{"compound": "Ba4Co", "space_group": "Pm-3m, cubic", "method": "MACE-MPA-0 (machine-learned potential)", "lowest optical phonon at the zone centre (negative if imaginary) [cm⁻¹]": 21.47}
{"compound": "CdCoAl4O8", "space_group": "F-43m", "method": "DFT (PBEsol)", "lowest optical phonon at the zone centre (negative if imaginary) [cm⁻¹]": 154.2}
{"compound": "Y2NiZnO6", "space_group": "C2/m, monoclinic", "method": "PET-OMat-S (machine-learned potential)", "lowest optical phonon at the zone centre (negative if imaginary) [cm⁻¹]": 56.13}
{"compound": "CaTi2O5", "space_group": "P-1, triclinic", "method": "rigid-ion Morse (force field)", "lowest optical phonon at the zone centre (negative if imaginary) [cm⁻¹]": 110.5}